| Crystal | Space group | Method | Result |
|---|---|---|---|
| Ag2F9FeK3 | C2/m | r²SCAN+U | net magnetic moment 0.27 μB per atom |
| AgCa2F6 | P-1 | r2SCAN | volume 13.6 Å³ per atom |